Calculated properties

tetragonal Hf3Te2(001) deposited on monoclinic PrNbO4(110) by r²SCAN+rVV10 with HSE06 band edges (remark: this method failed a lab check: a barrier's change between two metals on one substrate; 4f levels left out) => electron barrier height 3.34 eV, hole barrier height 1.90 eV
trigonal PtSe2(0001) deposited on tetragonal ZrO2(101) by r²SCAN+rVV10 with HSE06 band edges (remark: this method failed a lab check: a barrier's change between two metals on one substrate) => electron barrier height 2.83 eV, hole barrier height 2.86 eV
Cd(0001)–1L-SnSe2 interface by r²SCAN+rVV10 with HSE06 band edges (remark: this method failed a lab check: a barrier's change between two contacts, against spectra) => electron barrier height 0.00529 eV, hole barrier height 1.43 eV
Ni3Ge/Si(001) interface by r²SCAN with HSE06 band edges => electron barrier height 0.469 eV, hole barrier height 0.650 eV
Fm-3m TiC(100) on P-4m2 CdZnTe2(112) [zincblende (110)] by r²SCAN+rVV10 with HSE06 band edges (remark: this method failed a lab check: a barrier's change between two metals on one substrate) => electron barrier height 1.31 eV, hole barrier height 0.216 eV
In(101) bonded to LaInO3(100) by r²SCAN+rVV10 with HSE06 band edges => electron barrier height 1.21 eV
Nb/SiGe(110) interface by r²SCAN with HSE06 band edges => electron barrier height 0.596 eV, hole barrier height 0.439 eV
CaSi/InP(001) interface by r²SCAN with HSE06 band edges (remark: this method failed a lab check: a barrier's change between two contacts on one III–V crystal; this method failed a lab check: a barrier's change between two nitrides or other such compounds on Si or Ge) => electron barrier height 0.125 eV, hole barrier height 1.21 eV
Fm-3m Ir2P(111) on Pnma GeSe(100) by r²SCAN+rVV10 with HSE06 band edges (remark: this method failed a lab check: a barrier's change between two metals on one substrate) => electron barrier height 0.713 eV, hole barrier height 0.619 eV
ZrN/Ga2AsSb(001) interface by r²SCAN with HSE06 band edges (remark: this method failed a lab check: a barrier's change between two contacts on one III–V crystal; this method failed a lab check: a barrier's change between two nitrides or other such compounds on Si or Ge) => electron barrier height 0.329 eV, hole barrier height 0.0829 eV
V(110)–1L-α-In2Se3 (octahedral In down) interface by r²SCAN+rVV10 with HSE06 band edges (remark: the sheet didn't stay whole; this method failed a lab check: a barrier's change between two contacts, against spectra) => electron barrier height 0.269 eV, hole barrier height 1.27 eV
cubic Au(110) deposited on orthorhombic Nd2S3(101) by r²SCAN+rVV10 with HSE06 band edges (remark: this method failed a lab check: a barrier's change between two metals on one substrate; 4f levels left out) => electron barrier height 0.359 eV, hole barrier height 1.07 eV
Tm/SiGe(001) interface by r²SCAN with HSE06 band edges (remark: 4f levels left out) => electron barrier height 0.264 eV, hole barrier height 0.770 eV
tetragonal FePt(001) deposited on trigonal Sm2O2Se(01-11) by r²SCAN+rVV10 with HSE06 band edges (remark: this method failed a lab check: a barrier's change between two metals on one substrate; 4f levels left out) => electron barrier height 0.817 eV, hole barrier height 2.15 eV
Cr/GaAs(110) interface by r²SCAN with HSE06 band edges (remark: this method failed a lab check: a barrier's change between two contacts on one III–V crystal; this method failed a lab check: a barrier's change between two nitrides or other such compounds on Si or Ge) => electron barrier height 0.223 eV, hole barrier height 1.00 eV; vs measured: Cr on GaAs: Schottky barrier for electrons = 0.77 eV (300 K), Schottky barrier for holes = 0.56 eV (p-type, I-V)
Mo(110) on La2SiO5(−101) (X1 oxyorthosilicate structure) by r²SCAN+rVV10 with HSE06 band edges => electron barrier height 2.17 eV
Sc3Si5/ZnS(001) interface by r²SCAN with HSE06 band edges (remark: this method failed a lab check: a barrier's change between two contacts on one III–V crystal; this method failed a lab check: a barrier's change between two nitrides or other such compounds on Si or Ge) => electron barrier height 1.29 eV, hole barrier height 2.07 eV
tetragonal CuAl2(101) deposited on tetragonal K2HgO2(001), lattice match 2 by r²SCAN+rVV10 with HSE06 band edges (remark: this method failed a lab check: a barrier's change between two metals on one substrate) => electron barrier height 1.80 eV, hole barrier height 1.48 eV
cubic Pt(110) deposited on orthorhombic KNbO3(010) by r²SCAN+rVV10 with HSE06 band edges (remark: this method failed a lab check: a barrier's change between two metals on one substrate) => electron barrier height 0.179 eV, hole barrier height 3.11 eV
cubic Nb3Ge(100) deposited on orthorhombic ZrO2(100) by r²SCAN+rVV10 with HSE06 band edges (remark: this method failed a lab check: a barrier's change between two metals on one substrate) => electron barrier height 0.942 eV, hole barrier height 4.56 eV
Im-3m Ta(100) on Pnma BeAl2O4(100) by r²SCAN+rVV10 with HSE06 band edges (remark: this method failed a lab check: a barrier's change between two metals on one substrate) => electron barrier height 3.78 eV, hole barrier height 4.63 eV
cubic ScAl3(100) deposited on monoclinic ZrO2(111) by r²SCAN+rVV10 with HSE06 band edges (remark: this method failed a lab check: a barrier's change between two metals on one substrate) => electron barrier height 0.934 eV, hole barrier height 4.27 eV
tetragonal YB4(100) deposited on cubic InP(111)B by r²SCAN+rVV10 with HSE06 band edges (remark: this method failed a lab check: a barrier's change between two metals on one substrate) => electron barrier height 0.611 eV, hole barrier height 0.771 eV
cubic Cu(100) deposited on rhombohedral La4Ti3O12(10-14) by r²SCAN+rVV10 with HSE06 band edges (remark: this method failed a lab check: a barrier's change between two metals on one substrate) => electron barrier height 0.741 eV, hole barrier height 3.75 eV
orthorhombic CuTe(001) deposited on tetragonal Ga2AsP(100) [zincblende (110)], lattice match 2 by r²SCAN+rVV10 with HSE06 band edges (remark: this method failed a lab check: a barrier's change between two metals on one substrate) => electron barrier height 1.56 eV, hole barrier height 0.204 eV
tetragonal Mo2N(001) deposited on tetragonal ZnAl2Te4(100) by r²SCAN+rVV10 with HSE06 band edges (remark: this method failed a lab check: a barrier's change between two metals on one substrate) => electron barrier height 1.39 eV, hole barrier height 0.803 eV
ZrO2 on top of GaN by r²SCAN with hybrid band edges (remark: a learned potential made the glass; this method failed a lab check: barrier for electrons) => conduction band offset (CBO, ZrO2 minus GaN) 1.15 eV; vs measured: the interface of GaN with ZrO2: conduction band offset = 1.2 eV (ZrO2's edge is the higher, film, ZrO2 by atomic layer deposition, XPS)
Nb(110) on HfO2(111) (baddeleyite structure) by r²SCAN+rVV10 with HSE06 band edges => electron barrier height 1.47 eV
P-3m1 HfTe2(0001) on R-3m CuRhO2(10-14) by r²SCAN+rVV10 with HSE06 band edges (remark: this method failed a lab check: a barrier's change between two metals on one substrate) => electron barrier height 1.33 eV, hole barrier height 0.961 eV
Au(111) bonded to NaF(001) by r²SCAN+rVV10 with HSE06 band edges => electron barrier height 5.02 eV
tetragonal TaO2(101) deposited on cubic Xe(111) by r²SCAN+rVV10 with HSE06 band edges (remark: this method failed a lab check: a barrier's change between two metals on one substrate) => electron barrier height 1.85 eV, hole barrier height 5.12 eV
cubic TiN(100) deposited on cubic Ar(100) by r²SCAN+rVV10 with HSE06 band edges (remark: this method failed a lab check: a barrier's change between two metals on one substrate) => electron barrier height 1.99 eV, hole barrier height 8.42 eV